PBEsol gives As substituting for Ge in GeSi4C in P3m1 (under -2% of biaxial strain in the (0001) plane (on the ordered crystal's own axes), 1 in 4) an electronic DOS in a window of about ±0.4 eV centered on the Fermi energy of 0.186 states/eV per atom.